Calculated properties

Within RPBE//rev-vdW-DF2, RhCp(CO)2 adsorbed on Rh(111) precovered with 5.1 O per nm² (in-plane cell area 1.57 nm²) (remark: the same calculation in rev-vdW-DF2 missed its lab check on clean surfaces; it may split as it lands) is found to have a weakening of adsorption relative to the clean surface (positive if weaker) of 0.65 eV. Within PBEsol + Boltzmann transport with a constant relaxation time, Zr5AlSn3 [P6_3/mcm, hexagonal] (at the r2SCAN equilibrium geometry) (remark: the same calculation in r2SCAN missed its lab check on Hall coefficients for a constant mean free path; so anisotropic that a polycrystal's value can lie far from the mean) is found to have a weak-field ordinary Hall coefficient at 295 K with the magnetic field along the a axis of -1.51 ×10⁻¹⁰ m³/C, an ordinary weak-field Hall coefficient at 295 K with the field along the c axis (negative for electron-like carriers) of 12.8 ×10⁻¹⁰ m³/C and an ordinary Hall effect (OHE) coefficient averaged over orientations at 295 K (weak field, negative for electrons) of 3.26 ×10⁻¹⁰ m³/C. Within r2SCAN+rVV10, the reaction Si-H + HF → Si-F + H2 of one molecule with one Si-H bond in amorphous SiC:H dielectric whose H atomic fraction is 42% (represented by Si40C44H60) (single representative site, d(Si–H) = 1.51 Å, attacked Si coordination: 1 H + 3 C, leaving H coordination: 1 Si) (remark: the glass is a bond-switching model) is found to have a ZPE correction to the energy of the reactant complex (relative to the isolated molecule and pristine glass) of 0.04 eV, a ZPE correction to the barrier measured from the separated reactants (free gas and empty glass) of -0.03 eV and a zero-point energy correction to the energy of reaction (from the gas-phase molecule and the empty glass, with the by-product released as free gas) of -0.14 eV. Within ωB97M-V//ωB97X-D3(BJ), the ionizing collision of an electron with a free MoSF3 molecule producing MoSF2 + F⁺ + 2e (remark: not checked against measurements) is found to have an Eth (thermochemical, 0 K) of 22.00 eV. Within RPBE on r2SCAN geometries, W_Pd in a-Pd80Si20 (mean value over the sites sampled) (remark: not checked against measurements; a learned potential made the glass; sites were chosen for an easy hop of the host's atom) is found to have a migration energy for exchange with a neighbouring Pd vacancy of 0.52 eV. Within DFT-r2SCAN, a Ga atom (bonded to 5 O at 1.86 to 2.08 Å) in amorphous In-Ga oxide (In:Ga = 1:2) (defect-free, quenched sample 2) (remark: such values missed their lab check; a learned potential made the glass) is found to have a ⁷¹Ga quadrupole coupling constant (C_Q) of -15.5 MHz and a η (EFG) of 0.84. The point defect N_B in h-BN [P6_3/mmc, hexagonal] (expt. lattice, Q = 0) was studied in DFT-r2SCAN, where its Bader charge on a single N atom at 0.0 Å from the defect centre equals 0.00 e, its q_Bader(N) averaged over 3 atoms 1.5 Å from the defect center equals -1.48 e, its q_Bader(B) averaged over 6 atoms 2.5 Å from the defect center equals 2.21 e, its q_Bader(N) averaged over 3 atoms 2.9 Å from the defect center equals -2.22 e, its Bader charge on a single N atom at 3.0 Å from the defect centre equals -2.21 e and its q_Bader(B) averaged over 2 atoms 3.3 Å from the defect center equals 2.22 e. Within DD-PBE0 on HSE06 geometries, the point defect Cu_Ga in monoclinic Ga2O3 (charge 0, spin 1, on the Ga site with 6 O at a mean 2.00 Å, about Cs symmetry, nucleus: Cu with 6 O at 1.94 to 2.05 Å, part of the defect and with the most spin) (remark: transition-metal guests' couplings missed their lab check; much of the isotropic part may be the PAW potential's error; the orbital term is left out, and may be large) is found to have a copper-63 isotropic hyperfine parameter of -299 MHz. Within DFT-r2SCAN, an O atom (bonded to 1 Ga and 2 Zn; 2.91 Å from the defect) at interstitial H (charge -1; as H on metal; nearest metals Zn at 1.6 Å, Zn at 1.6 Å, Zn at 2.6 Å, Zn at 2.8 Å and Zn at 3.5 Å) in amorphous Ga-Zn oxide (Ga:Zn = 1:2) (remark: not checked against measurements; a learned potential made the glass; usually not the lowest form at this charge; includes a lasting rearrangement of the glass; without the cell's charged background, about 0.2 eV higher per unit of positive charge; with the core hole its sign may differ) is found to have an O 1s binding energy shift in the initial-state approximation, relative to the O mean in the pristine film of -0.58 eV and an initial-state chemical shift of the O 1s XPS binding energy from the same atom's defect-free value of 0.01 eV. An O atom (neighbours Ga at 1.89 Å (which has 4 O), In at 2.07 Å (4 O), In at 2.13 Å (5 O); 2.08 Å from the defect) at an O vacancy holding one H (charge +1; as H on metal; the missing O was bonded to 3 In and 1 Ga; nearest metals In at 2.1 Å, Ga at 2.1 Å, In at 2.4 Å, In at 2.6 Å and In at 3.3 Å) in amorphous indium gallium oxide with an atomic In:Ga ratio of 2:1 was studied in HSE06 ΔSCF on r2SCAN geometries (remark: not checked against measurements; a learned potential made the glass; without the cell's charged background, about 0.2 eV higher per unit of positive charge), where its EB(O 1s) − ⟨EB(O 1s, defect-free film)⟩ equals 0.41 eV. Within r2SCAN+rVV10, the reaction Si-Si + HF → Si-F + H-Si of one molecule with one Si-Si bond in silicon-rich hydrogenated amorphous silicon nitride (SiN:H) with 13% H (modelled as Si52N56H16) (at one 2.41 Å bond picked as typical, with the attacked Si bonded to 1 H, 2 N and 1 Si, and the leaving Si to 3 N and 1 Si at angles of 107°, 110° and 111° to the bond) (remark: not checked against measurements; the glass is a bond-switching model) is found to have an E(pre-reaction complex) − E(empty glass) − E(free molecule) of -0.10 eV. Within LC-ωPBE-D3(BJ)/SMD//B3LYP-D4, Si–O bond cleavage in Si(OH)F2-OSiH3 (a cluster model of SiO2) by HF2⁻ in aqueous solution (plus 3 explicit H2O, etchant conc. 1 M, proceeding associatively) (remark: this method missed its lab check) is found to have a free energy of activation ΔG_act (25 °C, max. rise from reactants or any prior minimum) of 36.0 kJ/mol and a base-10 logarithm of the per-bond Eyring rate in s⁻¹ at 25 °C and an etchant concentration of 1 mol L⁻¹ of 6.5. Within r2SCAN+rVV10//rev-vdW-DF2, HCN adsorbed on the TiSi2 (131) facet terminated by silicon and titanium (C54 structure, a axis shortest, c axis longest) (remark: the same calculation in rev-vdW-DF2 missed its lab check on binding energies; the surface itself rearranges) is found to have a harmonic ΔG_ads at 200 °C, 10 Pa of -0.93 eV, a harmonic ΔG_ads at 300 °C, 10 Pa of -0.67 eV and a harmonic ΔG_ads at 400 °C, 10 Pa of -0.41 eV. Within r2SCAN molecular dynamics, one impact of a neutral 6.8 eV Xe atom on bare Pt(111) (incident at 30° from the normal, on a line that passes 0.97 Å from Pt at the top and 1.60 Å from Pt at the top, slab at 0 K) (remark: one trajectory, not a mean) is found to have a residual kinetic energy of the retained atoms when the run ends at 393 fs of 1.55 eV, a ΔE_pot at end of run (393 fs) of 1.58 eV and a dissipated energy E_diss from damping that mimics the surrounding solid (end of run, 393 fs) of 0.91 eV. Within HSE06 on r2SCAN+rVV10 geometries, wurtzite-structure AlN with 33.3% of its cation sites occupied by Gd (film orientation (0001), 0% biaxial strain, single quasi-random Al32Gd16N48 supercell, lowest unconstrained path located for switching 48 formula units) (remark: not checked against measurements) is found to have a polarisation switching barrier of 18.4 meV per formula unit. Within HSE06-D3(BJ)//r2SCAN+rVV10 with a CCSD(T) cluster correction, the etch step (*O)2Si(CH3)2 + HCl(g) → (*O)SiCl(CH3)2 + *OH (HCl breaking the Si-O back bond) on amorphous SiO2 with a surface Si-CH3 density of 4.1 nm⁻² (Si site, starting coordination 2 O (1.64, 1.65 Å) + 2 C (1.84, 1.85 Å), rupture of the 1.65 Å bond, lateral cell area 1.45 nm²) (remark: not checked against measurements; may include the release of crowding strain; one patch of a glass that a learned potential made; one site of one small amorphous model) is found to have an energy of the product state with respect to the non-interacting reactants of 0.46 eV. Within HSE06 on r2SCAN geometries, an In atom (bonded to 5 O and 1 H; to 6 O without the defect; 1.97 Å from the defect) at interstitial H (charge -1; as H on metal; nearest metals Zn at 1.7 Å, In at 2.0 Å, In at 3.0 Å, Zn at 3.1 Å and In at 3.5 Å) in amorphous In-Ga-Zn oxide (In:Ga:Zn = 5:1:3) (remark: such values missed their lab check, which had only other elements; a learned potential made the glass; usually not the lowest form at this charge) is found to have a ¹¹⁵In quadrupolar coupling constant C_Q of -235 MHz. Within DFT-r2SCAN, an O atom (bonded to 1 In, 1 Ga and 2 Zn at 1.86 to 2.20 Å) in amorphous In-Ga-Zn oxide (In:Ga:Zn = 1:4:1) (defect-free, quenched sample 2) (remark: such values missed their lab check; a learned potential made the glass) is found to have a ¹⁷O QCC (C_Q) of -3.05 MHz and a η (EFG) of 0.39. The reaction SiCl4 → SiCl3* + Cl* (opening one of the surface's Si-Si bonds) on Si(100)-(2×1):H with one H per dimer atom (cell footprint 1.18 nm², gas pressure set to 10 Pa) was studied in transition-state theory on rev-vdW-DF2//r2SCAN+rVV10 (remark: this method missed its lab check on sticking probabilities; other bonds change too; with estimated vibrations), where its log k (base 10, k in s⁻¹) for the surface reaction from the adsorbed state at 250 °C equals -6.5. An O atom (bonded to 3 In and 1 Zn; 3.04 Å from the defect) at an O vacancy (charge 0; the missing O was bonded to 3 In and 1 Ga; nearest metals Ga at 1.8 Å, In at 2.0 Å, In at 2.4 Å, In at 2.5 Å and Ga at 3.5 Å) in amorphous 2:1:2 indium-gallium-zinc oxide was studied in DFT-r2SCAN (remark: such values missed their lab check; a learned potential made the glass), where its ¹⁷O QCC (C_Q) equals 3.13 MHz and its η (EFG) equals 0.28. Within HSE06 + Boltzmann transport with a constant mean free path, CsCl-type ZrOs (at the r2SCAN equilibrium geometry) (remark: the same calculation in r2SCAN missed its lab check) is found to have a Hall carrier density at 295 K from the absolute value of the average Hall coefficient of 1.46 ×10²² cm⁻³ and a Hall mobility per nanometre of carrier mean free path (T = 295 K) of 1.78 cm2/V·s. Within CCSD(T)//ωB97X-D3(BJ), the gas-phase dissociative ionization e⁻ + SrMe → Sr⁺ + CH3 + 2 e⁻ (remark: not checked against measurements) is found to have an Eth (thermochemical, 0 K) of 7.01 eV. Within LAK on r2SCAN geometries, an O atom (bonded to 1 Ga and 3 Zn; 3.55 Å from the defect) at an O vacancy (charge 0; the missing O was bonded to 1 Ga and 3 Zn; nearest metals Zn at 1.5 Å, Ga at 1.7 Å, Zn at 1.8 Å, Zn at 2.5 Å and Ga at 3.3 Å) in amorphous gallium zinc oxide with an atomic Ga:Zn ratio of 1:1 (remark: such values missed their lab check; a learned potential made the glass; the sign means little, as η is near 1) is found to have a ¹⁷O QCC (C_Q) of -1.77 MHz. Within ωB97X-D3(BJ), gaseous WO2F2⁻ (doublet, anion of: difluorodioxotungsten) is found to have a central atom–ligand distance d(W–O) of 1.731 Å, a central atom–ligand distance d(W–F) of 1.952 Å, a F-W-F bond angle of 82 deg, a minimum bond angle θ(F–W–O) of 114 deg, a widest F–W–O angle of 115 deg and an O-W-O bond angle of 114 deg. C trapped at a vacancy of Ir in IrSi [Pnma] (C next to 3 Si and 1 Ir) was studied in DFT-r2SCAN, where its lowest of the three local vibrational mode energies of C (host atoms fixed) equals 68 meV, its energy quantum of the second-highest of the three localised carbon vibrations with the host held fixed equals 74 meV and its highest C vibrational frequency ħω in the rigid-lattice approximation equals 90 meV. Within r2SCAN + spin-orbit coupling + Boltzmann transport with a constant mean free path, Lu3Ni2Ge3 [Cmcm, orthorhombic] (r2SCAN-relaxed structure, a < b < c) (remark: not checked against measurements) is found to have a transverse orbital magnetoresistance Δρ/ρ at Bλ = 100 T nm (averaged over three axes) of 2.6 %, a transverse orbital magnetoresistance Δρ/ρ at Bλ = 1000 T nm (averaged over three axes) of 78 %, a longitudinal orbital magnetoresistance Δρ/ρ at Bℓ = 100 T nm, averaged over three axes of 0.32 % and a longitudinal orbital magnetoresistance Δρ/ρ at Bℓ = 1000 T nm, averaged over three axes of 6.2 %. an isolated pair of neutral Kr and In atoms (lowest electronic state found, spin-unrestricted) was studied in scalar-relativistic r2SCAN, where its expectation value of the total spin-squared operator S² at r = 2.2 Å equals 0.76, its expectation value of the total spin-squared operator S² at r = 2.4 Å equals 0.76, its expectation value of the total spin-squared operator S² at r = 2.6 Å equals 0.76, its expectation value of the total spin-squared operator S² at r = 2.8 Å equals 0.76, its expectation value of the total spin-squared operator S² at r = 3 Å equals 0.76 and its expectation value of the total spin-squared operator S² at r = 3.25 Å equals 0.76. CaCd2 [P63/mmc] (r2SCAN structure) was studied in DFT-PBEsol, where its a-axis ρ₀λ figure of merit in the constant-mean-free-path approximation equals 17.5 ×10⁻¹⁶ Ω m², its ρ₀λ product along c (constant mean free path approximation) equals 15.9 ×10⁻¹⁶ Ω m² and its resistivity scaling figure of merit ρλ (constant-λ approximation, from orientation-averaged σ) equals 16.9 ×10⁻¹⁶ Ω m². Within r2SCAN+rVV10, methanethiol adsorbed on bare Ru(0001) surface (A = 1.01 nm² per cell) is found to have a d_min(S_molecule–Ru_surface) of 2.31 Å and a net Bader charge on the adsorbed molecule of 0.01 e. an interstitial O2 molecule in amorphous In-Ga oxide (In:Ga = 1:1) (charge -2, as a peroxide ion, with O bonded to Ga at 1.93 Å, Ga at 1.95 Å, and O bonded to Ga at 1.99 Å, In at 2.33 Å) was studied in DFT-r2SCAN (remark: a learned potential made the glass), where its interatomic distance in the O–O bond equals 1.454 Å, its highest harmonic frequency from a partial Hessian of the defect atoms only equals 932 cm-1 and its mean QTAIM charge of those O atoms equals -0.70 e. Within RPBE, N at the bcc Mo Σ17 (530)[001] symmetric tilt grain boundary (solute concentration at the boundary of 1 atom/0.87 nm²) (remark: only its sign in r2SCAN was checked against measurements) is found to have an effect of solute on work of separation, per solute atom, Rice-Wang (positive = cohesion-enhancing, negative = embrittling), ground-state solute site on either fracture surface of -0.82 eV. An O atom (neighbours Ga at 1.90 Å (which has 3 O), In at 2.14 Å (5 O), In at 2.14 Å (5 O); 2.89 Å from the defect) at interstitial H (charge -1; as H on metal; nearest metals Ga at 1.6 Å, In at 2.5 Å, Zn at 3.3 Å, Zn at 3.3 Å and In at 3.3 Å) in amorphous In-Ga-Zn oxide (In:Ga:Zn = 2:2:1) was studied in HSE06 on r2SCAN geometries (remark: such values missed their lab check; a learned potential made the glass; usually not the lowest form at this charge), where its ¹⁷O QCC (C_Q) equals 5.45 MHz and its η (EFG) equals 0.49.